{"compound": "BaIrCu₂", "space_group": "No. 166", "system": "193Ir Mössbauer resonance", "method": "DFT-r2SCAN", "nuclear quadrupole splitting of Ir [mm/s]": 2.86, "zz component of the Ir electric-field-gradient tensor in its principal axis system [×10²¹ V/m²]": 18.5, "(V_xx − V_yy)/V_zz at the Ir site": 0.00}
{"compound": "ordered TiMnIrGa₀.₅Al₀.₅", "space_group": "No. 21", "system": "193Ir Mössbauer resonance", "method": "DFT-r2SCAN", "nuclear quadrupole splitting of Ir [mm/s]": -0.40, "zz component of the Ir electric-field-gradient tensor in its principal axis system [×10²¹ V/m²]": -2.50, "(V_xx − V_yy)/V_zz at the Ir site": 0.40}
{"compound": "BaAuGa₂Ge", "space_group": "No. 107", "system": "197Au Mössbauer resonance", "method": "DFT-r2SCAN", "nuclear quadrupole splitting of Au [mm/s]": -0.58, "zz component of the Au electric-field-gradient tensor in its principal axis system [×10²¹ V/m²]": -5.48, "(V_xx − V_yy)/V_zz at the Au site": 0.00}
{"compound": "Pd₆AuAl₂", "space_group": "No. 69", "system": "197Au Mössbauer resonance", "method": "DFT-r2SCAN", "nuclear quadrupole splitting of Au [mm/s]": -0.50, "zz component of the Au electric-field-gradient tensor in its principal axis system [×10²¹ V/m²]": -4.59, "(V_xx − V_yy)/V_zz at the Au site": 0.37}
{"compound": "RhIr2Te6", "space_group": "C2/m", "system": "193Ir Mössbauer spectrum", "method": "DFT-r2SCAN", "nuclear quadrupole splitting of Ir [mm/s]": -1.72, "zz component of the Ir electric-field-gradient tensor in its principal axis system [×10²¹ V/m²]": -10.4, "(V_xx − V_yy)/V_zz at the Ir site": 0.67}
{"compound": "SrAu₂Se₂", "space_group": "No. 141", "system": "197Au Mössbauer resonance", "method": "r2SCAN+rVV10", "nuclear quadrupole splitting of Au [mm/s]": -4.55, "zz component of the Au electric-field-gradient tensor in its principal axis system [×10²¹ V/m²]": -42.1, "(V_xx − V_yy)/V_zz at the Au site": 0.33}
{"compound": "Ti₄Ir₂Zn₃", "space_group": "No. 12", "system": "193Ir Mössbauer resonance", "method": "DFT-r2SCAN", "nuclear quadrupole splitting of Ir [mm/s]": 1.63, "zz component of the Ir electric-field-gradient tensor in its principal axis system [×10²¹ V/m²]": 10.5, "(V_xx − V_yy)/V_zz at the Ir site": 0.18}
{"compound": "IrTe₆I₃", "space_group": "No. 167", "system": "193Ir Mössbauer resonance", "method": "r2SCAN+rVV10", "nuclear quadrupole splitting of Ir [mm/s]": -0.16, "zz component of the Ir electric-field-gradient tensor in its principal axis system [×10²¹ V/m²]": -1.04, "(V_xx − V_yy)/V_zz at the Ir site": 0.00}
{"compound": "Sr₂Ir₂Zn", "space_group": "No. 71", "system": "193Ir Mössbauer resonance", "method": "DFT-r2SCAN", "nuclear quadrupole splitting of Ir [mm/s]": -3.16, "zz component of the Ir electric-field-gradient tensor in its principal axis system [×10²¹ V/m²]": -18.7, "(V_xx − V_yy)/V_zz at the Ir site": 0.77}
{"compound": "Zr₂Ir₂Al", "space_group": "No. 71", "system": "193Ir Mössbauer resonance", "method": "DFT-r2SCAN", "nuclear quadrupole splitting of Ir [mm/s]": 4.16, "zz component of the Ir electric-field-gradient tensor in its principal axis system [×10²¹ V/m²]": 23.7, "(V_xx − V_yy)/V_zz at the Ir site": 0.95}
{"compound": "AuZn", "space_group": "No. 141", "system": "197Au Mössbauer resonance", "method": "DFT-r2SCAN", "nuclear quadrupole splitting of Au [mm/s]": -1.22, "zz component of the Au electric-field-gradient tensor in its principal axis system [×10²¹ V/m²]": -11.5, "(V_xx − V_yy)/V_zz at the Au site": 0.00}
{"compound": "Ba₂AuAl₄Si₃", "space_group": "No. 115", "system": "197Au Mössbauer resonance", "method": "DFT-r2SCAN", "nuclear quadrupole splitting of Au [mm/s]": -2.63, "zz component of the Au electric-field-gradient tensor in its principal axis system [×10²¹ V/m²]": -24.8, "(V_xx − V_yy)/V_zz at the Au site": 0.00}
{"compound": "Sc₂PtAu", "space_group": "No. 38", "system": "197Au Mössbauer resonance", "method": "DFT-r2SCAN", "nuclear quadrupole splitting of Au [mm/s]": 2.40, "zz component of the Au electric-field-gradient tensor in its principal axis system [×10²¹ V/m²]": 20.7, "(V_xx − V_yy)/V_zz at the Au site": 0.77}
{"compound": "C₁₁H₈AuCl₂N", "space_group": "No. 9", "system": "197Au Mössbauer resonance", "method": "r2SCAN+rVV10", "nuclear quadrupole splitting of Au [mm/s]": 2.31, "zz component of the Au electric-field-gradient tensor in its principal axis system [×10²¹ V/m²]": 21.1, "(V_xx − V_yy)/V_zz at the Au site": 0.44}
{"compound": "Ta2V3Ir", "space_group": "P63/mmc", "system": "193Ir Mössbauer spectrum", "method": "DFT-r2SCAN", "nuclear quadrupole splitting of Ir [mm/s]": -2.24, "zz component of the Ir electric-field-gradient tensor in its principal axis system [×10²¹ V/m²]": -14.5, "(V_xx − V_yy)/V_zz at the Ir site": 0.00}
{"compound": "LaTaNbIr₂", "space_group": "No. 119", "system": "193Ir Mössbauer resonance", "method": "DFT-r2SCAN", "nuclear quadrupole splitting of Ir [mm/s]": -3.27, "zz component of the Ir electric-field-gradient tensor in its principal axis system [×10²¹ V/m²]": -21.1, "(V_xx − V_yy)/V_zz at the Ir site": 0.18}
{"compound": "Nb4AuC2O", "space_group": "P-6m2", "system": "197Au Mössbauer spectrum", "method": "DFT-r2SCAN", "nuclear quadrupole splitting of Au [mm/s]": -3.59, "zz component of the Au electric-field-gradient tensor in its principal axis system [×10²¹ V/m²]": -33.8, "(V_xx − V_yy)/V_zz at the Au site": 0.00}
{"compound": "BaLaAu₂Zn₂", "space_group": "No. 164", "system": "197Au Mössbauer resonance", "method": "DFT-r2SCAN", "nuclear quadrupole splitting of Au [mm/s]": 3.07, "zz component of the Au electric-field-gradient tensor in its principal axis system [×10²¹ V/m²]": 28.9, "(V_xx − V_yy)/V_zz at the Au site": 0.00}
{"compound": "Ba6AuAs2N", "space_group": "P21/c", "system": "197Au Mössbauer spectrum", "method": "r2SCAN+rVV10", "nuclear quadrupole splitting of Au [mm/s]": -3.84, "zz component of the Au electric-field-gradient tensor in its principal axis system [×10²¹ V/m²]": -35.9, "(V_xx − V_yy)/V_zz at the Au site": 0.25}
{"compound": "BaSr₂Au₂", "space_group": "No. 127", "system": "197Au Mössbauer resonance", "method": "DFT-r2SCAN", "nuclear quadrupole splitting of Au [mm/s]": 1.62, "zz component of the Au electric-field-gradient tensor in its principal axis system [×10²¹ V/m²]": 14.7, "(V_xx − V_yy)/V_zz at the Au site": 0.48}
{"compound": "Ca3Ir4Sn4", "space_group": "I-43m", "system": "193Ir Mössbauer spectrum", "method": "DFT-r2SCAN", "nuclear quadrupole splitting of Ir [mm/s]": -1.11, "zz component of the Ir electric-field-gradient tensor in its principal axis system [×10²¹ V/m²]": -7.22, "(V_xx − V_yy)/V_zz at the Ir site": 0.00}
{"compound": "LaIrSn₃", "space_group": "No. 107", "system": "193Ir Mössbauer resonance", "method": "DFT-r2SCAN", "nuclear quadrupole splitting of Ir [mm/s]": -1.33, "zz component of the Ir electric-field-gradient tensor in its principal axis system [×10²¹ V/m²]": -8.59, "(V_xx − V_yy)/V_zz at the Ir site": 0.00}
{"compound": "Y₃Mg₃Ir₂Pt", "space_group": "No. 189", "system": "193Ir Mössbauer resonance", "method": "DFT-r2SCAN", "nuclear quadrupole splitting of Ir [mm/s]": 2.48, "zz component of the Ir electric-field-gradient tensor in its principal axis system [×10²¹ V/m²]": 16.1, "(V_xx − V_yy)/V_zz at the Ir site": 0.00}
{"compound": "Mo2IrPd", "space_group": "Pmm2", "system": "193Ir Mössbauer spectrum", "method": "DFT-r2SCAN", "nuclear quadrupole splitting of Ir [mm/s]": 0.62, "zz component of the Ir electric-field-gradient tensor in its principal axis system [×10²¹ V/m²]": 3.96, "(V_xx − V_yy)/V_zz at the Ir site": 0.26}
{"compound": "La₂Ir₂Te", "space_group": "No. 194", "system": "193Ir Mössbauer resonance", "method": "r2SCAN+rVV10", "nuclear quadrupole splitting of Ir [mm/s]": 2.37, "zz component of the Ir electric-field-gradient tensor in its principal axis system [×10²¹ V/m²]": 15.3, "(V_xx − V_yy)/V_zz at the Ir site": 0.00}
{"compound": "BaPdAuAl₂", "space_group": "No. 129", "system": "197Au Mössbauer resonance", "method": "DFT-r2SCAN", "nuclear quadrupole splitting of Au [mm/s]": -0.12, "zz component of the Au electric-field-gradient tensor in its principal axis system [×10²¹ V/m²]": -1.13, "(V_xx − V_yy)/V_zz at the Au site": 0.00}
{"compound": "IrPt4", "space_group": "I4/m", "system": "193Ir Mössbauer spectrum", "method": "DFT-r2SCAN", "nuclear quadrupole splitting of Ir [mm/s]": 0.00, "zz component of the Ir electric-field-gradient tensor in its principal axis system [×10²¹ V/m²]": -0.028, "(V_xx − V_yy)/V_zz at the Ir site": 0.00}
{"compound": "CuAu₂InO₆", "space_group": "No. 15", "system": "197Au Mössbauer resonance", "method": "r2SCAN+rVV10", "nuclear quadrupole splitting of Au [mm/s]": 2.07, "zz component of the Au electric-field-gradient tensor in its principal axis system [×10²¹ V/m²]": 18.8, "(V_xx − V_yy)/V_zz at the Au site": 0.48}
{"compound": "LaIr2Zn5", "space_group": "Immm", "system": "193Ir Mössbauer spectrum", "method": "DFT-r2SCAN", "nuclear quadrupole splitting of Ir [mm/s]": 0.90, "zz component of the Ir electric-field-gradient tensor in its principal axis system [×10²¹ V/m²]": 5.51, "(V_xx − V_yy)/V_zz at the Ir site": 0.58}
{"compound": "Ba₈IrPt₂", "space_group": "No. 12", "system": "193Ir Mössbauer resonance", "method": "DFT-r2SCAN", "nuclear quadrupole splitting of Ir [mm/s]": -0.75, "zz component of the Ir electric-field-gradient tensor in its principal axis system [×10²¹ V/m²]": -4.55, "(V_xx − V_yy)/V_zz at the Ir site": 0.65}
{"compound": "ErAu", "space_group": "No. 63", "system": "197Au Mössbauer resonance", "method": "DFT-r2SCAN", "nuclear quadrupole splitting of Au [mm/s]": 2.32, "zz component of the Au electric-field-gradient tensor in its principal axis system [×10²¹ V/m²]": 21.8, "(V_xx − V_yy)/V_zz at the Au site": 0.11}
{"compound": "Ca4IrIn", "space_group": "C2/c", "system": "193Ir Mössbauer spectrum", "method": "DFT-r2SCAN", "nuclear quadrupole splitting of Ir [mm/s]": -6.15, "zz component of the Ir electric-field-gradient tensor in its principal axis system [×10²¹ V/m²]": -39.9, "(V_xx − V_yy)/V_zz at the Ir site": 0.07}